- Ga3AlP4 (P-43m), Ru on Ga's site, an ordered alloy: HSE (remark: less sure for a partly filled d or f shell; a charge may not be stable) transition level above valence band (-1/-2) 2.01 eV, transition level below conduction band (-1/-2) 0.28 eV
- HfO<sub>4</sub>Si (I4<sub>1</sub>/amd), N-for-O substitution (N<sub>O</sub>), net spin 1 μB at charge +4 and 2 μB at charge +3: r²SCAN (remark: it has rearranged away from the named sites; the same atoms are lower as another defect; one charge is never the lowest (negative U); the spin is unsure; this method missed its lab check) transition level above valence band (+4/+3) 1.97 eV, transition level below conduction band (+4/+3) 4.02 eV
- AlN, Ge–Zn complex (Ge<sub>Al</sub>–Zn<sub>Al</sub>), in its lowest form at each charge: DD-r²SCAN (remark: the pair may not be bound; not checked against measurements) transition level above valence band (0/-2) 5.82 eV, pressure coefficient of the transition level's height above the valence band (0/-2) 29 meV/GPa, pressure coefficient of the transition level's depth below the conduction band (0/-2) 14 meV/GPa
- 2H-MoTe2 (P63/mmc), interstitial Na: DD-RSH-CAM (remark: a lower state may be missing; a less sure level; this method missed its lab check) transition level above valence band (+1/0) 1.02 eV, transition level below conduction band (+1/0) 0.12 eV
- CN<sub>4</sub>Si<sub>2</sub> (Aea2), Zr-for-C substitution (Zr<sub>C</sub>): HSE (remark: less sure for a partly filled d or f shell; the carriers may be the host's own; a charge may not be stable; the host's gap may be too narrow) transition level above valence band (+2/+1) 0.66 eV, transition level below conduction band (+2/+1) 5.12 eV
- rhombohedral AlLaO<sub>3</sub> (R-3c), Mg-for-Al substitution (Mg<sub>Al</sub>): r²SCAN with HSE06 band edges + a polaron self-interaction correction (remark: r2SCAN misplaces the host's 4f levels; the host's gap may be too narrow; this method missed its lab check) transition level above valence band (0/-1) 0.63 eV, transition level below conduction band (0/-1) 4.69 eV
- GaN, As–As complex (As<sub>N</sub>–As<sub>N</sub>), net spin 0 μB at charge +2 and 1 μB at charge +1: r²SCAN (remark: this method missed its lab check) transition level above valence band (+2/+1) 0.53 eV, transition level below conduction band (+2/+1) 1.83 eV
- rutile GeO<sub>2</sub>, Ag-for-Ge substitution (Ag<sub>Ge</sub>), net spin 2 μB at charge -1 and 1 μB at charge -2: HISS (remark: this method missed its lab check) transition level above valence band (-1/-2) 3.46 eV, transition level below conduction band (-1/-2) 1.57 eV